Compound  Case  Theory  Remark  Result
amorphous SiO2 with 4.1×10¹⁴ OH/cm²  reaction O-[C5H10F3Si]* + MoCl5 → O-MoCl4* + [C5H10F3Si]Cl at a full inhibitor layer of (dimethylamino)dimethyl(3,3,3-trifluoropropyl)silane (bound by SiMe2(C2H4CF3)(NMe2) + H* → SiC5H10F3* + C2H7N; 2.1 per nm²), 1.45 nm² supercell  r²SCAN+rVV10  one patch of a glass that a learned potential made; the slab has a lower form  Bader atomic charge of the O atom taking part in the reaction, at the transition state -1.56 e; Bader atomic charge of the Si atom taking part in the reaction, at the transition state 2.90 e; Bader atomic charge of the Mo atom taking part in the reaction, at the transition state 2.17 e; Bader atomic charge of the Cl atom taking part in the reaction, at the transition state -0.55 e
amorphous HfO2 with 6.7×10¹⁴ OH/cm²  reaction O-[C3H9Si]* + ZrCl4 → O-ZrCl3* + [C3H9Si]Cl at a full inhibitor layer of (dimethylamino)trimethylsilane (bound by SiMe3(NMe2) + H* → SiC3H9* + C2H7N; 2.5 per nm²), less one molecule per cell,, 1.19 nm² supercell  r²SCAN+rVV10  one patch of a glass that a learned potential made  Bader atomic charge of the O atom taking part in the reaction, at the transition state -1.31 e; Bader atomic charge of the Si atom taking part in the reaction, at the transition state 2.88 e; Bader atomic charge of the Zr atom taking part in the reaction, at the transition state 2.50 e; Bader atomic charge of the Cl atom taking part in the reaction, at the transition state -0.71 e